Within SCAN, IrMo<sub>2</sub>Al (P4/mmm, no. 123) is found to have a density of electronic states g(E) within roughly 0.2 eV on either side of the Fermi level of 0.524 states/eV per atom and an average v<sub>F</sub> of 3.061 10⁵ m/s.

LaSbSc2O6 (R32) (at 12 GPa) was studied in PBEsol, where its electron band mass equals 0.39 m₀.

LaAu2Si2 (I4/mmm) was studied in MS2, where its density of electronic states g(E) within roughly 0.2 eV on either side of the Fermi level equals 0.266 states/eV per atom.

cubic K<sub>3</sub>Sb (Fm-3m, no. 225) (external pressure of 1 GPa) was studied in PBE, where its electron band mass equals 0.13 m₀.

V<sub>6</sub>CoNi<sub>6</sub> (R-3m, no. 166) was studied in PBE, where its length of lattice vector a equals 4.654 Å and its cell length c equals 24.92 Å.

TiGeSi2N4O2 (P1) (-1.2% uniaxial strain along [010]) was studied in PBEsol, where its mean atomic volume equals 13.2 A^3/atom.

Within PBE, AuCrTe2 (P-3m1) (+2% biaxial strain in the (11-20) plane) is found to have a strain along the (11-20) plane normal of -2.468 %.

wurtzite GaN ((11-20)-plane biaxial strain: -1.5%) was studied in PBE+D3, where its lowest zone-centre optic mode frequency (negative when imaginary) equals 130.4 cm^-1.

Within PBE, Bi<sub>2</sub>FeAlO<sub>6</sub> (R3, no. 146) (+3.38% [0001]/[11-20] shear strain) is found to have a maximum spin magnetic moment on a single atom of 4.146 Bohr magnetons.

Within PBEsol, RhPtAl<sub>2</sub> (P4/mmm, no. 123) (remark: without LO-TO splitting) is found to have a maximum zone-center phonon frequency (no LO-TO splitting) of 394 cm^-1.

Within WC, SnSi<sub>4</sub>C<sub>5</sub> (P3m1, no. 156) is found to have a hole conductivity effective mass (directional harmonic mean) of 0.603 m₀.

Within PBE, YHfRu<sub>2</sub> (P4/mmm, no. 123) ((001)-plane biaxial strain: -1.2%) is found to have a density of electronic states g(E) within roughly 0.2 eV on either side of the Fermi level of 0.413 states/eV per atom, an average v<sub>F</sub> of 6.829 10⁵ m/s, an E(ε) − E(0) of 5.756 meV atom⁻¹ and an average in-plane stress (tensile positive) of -3.880 GPa.

CoMnSbO<sub>6</sub> (P4<sub>2</sub>nm, no. 102) was studied in PBE+U, where its length of lattice vector a equals 4.586 Å and its cell length c equals 9.156 Å.

SnC (P6<sub>3</sub>mc, no. 186) ((0001)-plane biaxial strain: +3%) was studied in GW (G₀W₀@PBE), where its computed minimum vertical band gap equals 0.833 eV.

Within PET-MAD-S 1.6 (machine-learned potential), TaNb<sub>5</sub>AsP<sub>5</sub> (Cm, no. 8) ((010)-plane biaxial strain: +2.25%) is found to have a mean atomic volume of 16.6 A^3/atom.

Within PBEsol, MgZn3S4 (P3m1) (-1.5% biaxial strain in the (0001) plane) is found to have a lowest zone-centre optic mode frequency (negative when imaginary) of 49.19 cm^-1.